Simulation summary

At the r²SCAN level, SrRhSi₂ (R3̄m, no. 166) shows an unscreened free-electron (Drude) plasma energy of 4.65 eV, a lowest principal unscreened plasma frequency of 2.67 eV, a lowest plasmon excitation energy of 15.07 eV, a −ε1/ε2 at 633 nm of 0.20, an absorptance averaged over the solar spectrum in the opaque limit of 47 % and a T_lum (film thickness 10 nm) of 51 %. According to r²SCAN, CaNiCu₂ (R3m, no. 160) has an unscreened free-electron (Drude) plasma energy of 5.40 eV, a lowest principal unscreened plasma frequency of 3.91 eV, a lowest plasmon excitation energy of 7.58 eV, a −ε1/ε2 at 633 nm of 0.50, an absorptance averaged over the solar spectrum in the opaque limit of 39 % and a T_lum (film thickness 10 nm) of 37 %. At the r²SCAN level, V₄RuIr₅ (P4/mmm, no. 123) shows an unscreened free-electron (Drude) plasma energy of 6.16 eV, a lowest principal unscreened plasma frequency of 4.92 eV, a lowest plasmon excitation energy of 12.74 eV, an absorptance averaged over the solar spectrum in the opaque limit of 32 %, a T_lum (film thickness 10 nm) of 12 % and a hyperbolic window width of 0.00 eV. According to r²SCAN, TiZn (P4/mmm, no. 123) has an unscreened free-electron (Drude) plasma energy of 4.73 eV, a lowest principal unscreened plasma frequency of 3.76 eV, a lowest plasmon excitation energy of 15.12 eV, an absorptance averaged over the solar spectrum in the opaque limit of 44 %, a T_lum (film thickness 10 nm) of 26 % and a hyperbolic window width of 0.00 eV.